HSE predicts that the titanium tin oxide Ti3SnO8 (Cmmm) has a magnetic moment of 0.00 μB per atom.

r2SCAN+rVV10 predicts that the beryllium mercury tin arsenide BeHgSn2As4 (I-42m) has a magnetic moment of 0.00 μB per atom.

HSEsol gives Sb2TeBr (R-3m) a magnetic moment of 0.00 μB per atom.

r²SCAN gives CuSe2 (Pnnm) a magnetic moment of 0.00 μB per atom.

r2SCAN+rVV10 gives the rubidium silver tin telluride Rb2Ag2SnTe4 (Ibam) a magnetic moment of 0.00 μB per atom.

r2SCAN+rVV10 predicts that ordered Mg0.4Cd0.2Zn0.4S (Imm2) has a magnetic moment of 0.00 μB per atom.

r²SCAN predicts that the Pr-Zr-Ir compound PrZrIr (P4/nmm) (remark: 4f moments left out) has a magnetic moment of 0.00 μB per atom.

HSE predicts that Ag2Al2TeSe3 (C2) has a magnetic moment of 0.00 μB per atom.